DFT results

According to PET-OMAD-S (machine-learned potential), the neutral selenium self-interstitial in W₂TiMoSe₈ [Pmm2] (24-atom simulation cell, with respect to the elemental phases) (remark: doubtful: it includes the strain energy of another functional's geometry) has a formation energy of 2.13 eV.
According to mBEEF, a neutral chlorine vacancy defect (8-fold site) in α-Gd₂NCl₃ (24-atom simulation cell, with respect to the elemental phases) (remark: doubtful: it includes the strain energy of another functional's geometry) has a formation energy of 4.22 eV.
According to PET-OMat-S (machine-learned potential), a neutral Zn-on-Te antisite (site 3 of 3) in Cd3Zn2Te5 [I-4m2] (30-atom cell, from the pure elements) has a formation energy of 2.85 eV.
At the hybrid DFT (HSE06) level, a neutral germanium-on-titanium antisite defect (14-fold site) in Ti₅Ge₂Si [Fmmm] (32-atom simulation cell, with respect to the elemental phases) (remark: doubtful: it includes the strain energy of another functional's geometry) shows a formation energy of 1.89 eV.
According to SevenNet-0 (machine-learned potential), a neutral ruthenium vacancy defect in LaBiRu₂O₆ [Imm2] (30-atom simulation cell, with respect to the elemental phases) has a formation energy of -1.19 eV.
At the r²SCAN-L level, a neutral titanium vacancy defect (site 2 of 2) in TiSi₂C₃ [Cm] (48-atom simulation cell, with respect to the elemental phases) (remark: doubtful: it includes the strain energy of another functional's geometry) shows a formation energy of 6.19 eV.
According to SevenNet-0 (machine-learned potential), a neutral oxygen vacancy defect (site 3 of 3) in LiBa₅Nb₄O₁₅ [R3̄m] (25-atom simulation cell, with respect to the elemental phases) has a formation energy of 5.71 eV.
According to DFT (PBEsol), the neutral aluminum self-interstitial in SrMgAl₃ [I4̄m2] (45-atom simulation cell, with respect to the elemental phases) (remark: doubtful) has a formation energy of 1.92 eV.
According to DFT (PBEsol), a neutral gallium vacancy defect in CaIrGaAl [R3m] (52-atom simulation cell, with respect to the elemental phases) has a formation energy of 1.80 eV.
At the AM05 level, a neutral Sb-on-Al antisite (site 2 of 6) in Al6P3As2Sb [Cm] (72-atom cell, from the pure elements) (remark: doubtful: it includes the strain energy of another functional's geometry) shows a formation energy of 2.33 eV.
According to vdW-DF3-opt2, a neutral Ga-on-As antisite in Ga4NP2As [P3m1] (32-atom cell, from the pure elements) (remark: doubtful: it includes the strain energy of another functional's geometry) has a formation energy of 1.07 eV.
According to PET-OMAD-S (machine-learned potential), the neutral zirconium self-interstitial in ZrP [R3m] (28-atom supercell, P-rich conditions) has a formation energy of 6.49 eV.